H-terminated GaN(0001)-(2×2) with N adatoms, reaction Ga(CH3)3(g) + H* → Ga(CH3)2* + CH4(g) (exchange with a surface group; the molecule's C atom bonds to the surface group's H atom, and the rest of the molecule stays on the surface) at a surface N adatom, surface supercell of 1.05 nm²; r2SCAN+rVV10 (remark: not checked against measurements; a lower path may exist); activation barrier (from the adsorbed state) 1.11 eV; overall barrier (largest rise from any state to a later one, desorption included) 1.11 eV
hydroxylated monoclinic ZrO2(-111), with 4.5 bridging OH per nm², surface Zr atom (bonded to 7 O, and to O of the adsorbate; 1.2 Å below the adsorbate-free surface's top heavy atom) beside intact adsorbed dicobalt hexacarbonyl tert-butylacetylene, coverage 0.75 per nm²; r2SCAN on r2SCAN+rVV10 geometries (remark: at best metastable, as a reacted form is lower); Bader charge of Zr (ground state) 2.69 e
NH₃* + O* → NH₂* + OH* step on the (100) surface of Ir; harmonic transition-state theory on optB88-vdW//rev-vdW-DF2 (remark: the same calculation in rev-vdW-DF2 missed its lab check on barriers); log10 of the backward rate constant in s⁻¹ (300 °C, per site at unit coverages) 6.1
α-quartz germanium(IV) oxide (space group P3₁21), Mg substitutional on Ge (Mg_{Ge}), total magnetic moment 1 μB for q = -1 and 0 μB for q = -2; r2SCAN + one-dimensional multiphonon theory with HSE06 coupling (remark: from an extrapolated curve; other routes probably dominate; such values missed their lab check badly, and real capture can be far faster); direct multiphonon capture cross-section at 300 K (hole capture at charge -2) 4.7e-20 cm²
encounter complex in the gas-phase protolytic reaction of Ta(CH₃)₃Cl₂ with PH₃ yielding Ta(CH₃)₃(PH₂)Cl and HCl, spin multiplicity 1; ωB97X-D3(BJ); Ta-Cl distance (bond that the reaction breaks) 2.38 Å; Ta-Cl Mayer bond order (bond that the reaction breaks) 1.02; H-P distance (bond that the reaction breaks) 1.41 Å; H-P Mayer bond order (bond that the reaction breaks) 0.96; Ta-P distance (bond that the reaction forms) 2.60 Å; Ta-P Mayer bond order (bond that the reaction forms) 0.65
zircon-type hafnium(IV) silicate, B–H complex (B_{Si}–Hᵢ), charge +1, spin 1/2, about C1 symmetry, nucleus: H with 1 O at 0.98 Å and 1 Hf at 2.55 Å, part of the defect, 2.71 Å from the atom with the most spin; PBEsol on HSE06 geometries; isotropic ¹H hyperfine coupling a 0.72 MHz; axial ¹H hyperfine coupling b (A∥ = a + 2b) 2.17 MHz; net spin on the atom (in its Voronoi cell) 0.000 electrons
trinickel silicide (space group Pm3̄m), In diffusion via vacancies, initial configuration In on Ni site plus V(Ni), ground-state pair has In shifted to the Si site; r2SCAN; Bader charge of In (in the lowest state) 0.64 e; magnetic moment of In (in the lowest state) 0 μB; relaxation volume (in the lowest state) 6.5 Å³; shortest In-Ni distance (in the lowest state) 2.45 Å; shortest In-Si distance (in the lowest state) 2.83 Å
low-cristobalite SiO₂ (101) facet terminated by single silanols at 4.9/nm², O atom (in C6H13O3V; bonded to C and V) of the adsorbed product of the step O-VO(OiPr)2* + H → O-VO(OiPr)(OCMe2)* + H2 (earlier: VO(OiPr)3 binds at O-H and loses OiPr as iPrOH), adsorbate coverage of 0.61 per nm²; r2SCAN ΔSCF on r2SCAN+rVV10 geometries (remark: not checked against measurements; the product may have lower forms; less sure, as electrons probably drifted into a level that the hole pulls down); core-level O 1s binding-energy shift (relative to O bonded to C and V in gaseous VO(OiPr)3) 1.37 eV; final-state (screening) part of the O 1s shift (relative to O bonded to C and V in gaseous VO(OiPr)3) -0.19 eV
Mo3Si (space group Pm-3n), interstitial P, most stable site, P taken from PH3 with release of H2; RPBE on rescaled r2SCAN geometries (remark: not checked against measurements); solution energy (without zero-point energy) 5.14 eV; solution energy (with zero-point energy from r2SCAN) 4.99 eV
wz-ZnS with a cation-site Cd concentration of 8.33%, zero pressure, one Zn₄₄Cd₄S₄₈ SQS; PBEsol (remark: not checked against measurements); lattice constant a 3.810 Å; lattice constant c 6.249 Å
initially clean monoclinic HfO₂(1̄11) with 0.8 S per nm² substituted for O, recoil ejection of Hf from the surface, kick along the outward normal to the Hf atom, which has 5 Hf-O and 1 Hf-S bonds to the surface and lies 1.13 Å below the highest atom, 1.31 nm² cell at 0 K, one trajectory after a recoil of 17.93 eV, the departing fragment being the kicked atoms with any ligands that hung on them, less any that have broken away; r2SCAN molecular dynamics; kinetic energy of the departing fragment along the normal (at 129.43 fs) 1.09 eV; kinetic energy of the departing fragment along the normal (at 170.8 fs) 1.10 eV; kinetic energy of the departing fragment along the normal (at 231.33 fs) 0.91 eV; kinetic energy of the departing fragment along the normal (at 284.56 fs) 0.48 eV
bare (0001) face of beta-Si₃N₄, F atom (bonded to N; one of 3 alike) of intact adsorbed NF3, adsorbate coverage of 0.67 per nm²; HSE06 ΔSCF on r2SCAN+rVV10 geometries (remark: not checked against measurements; the surface is metastable, as it has a lower form; at best metastable, as a reacted form is lower; less sure, as electrons probably drifted into a level that the hole pulls down); core-level F 1s binding-energy shift (relative to F bonded to N in gaseous NF3) -0.50 eV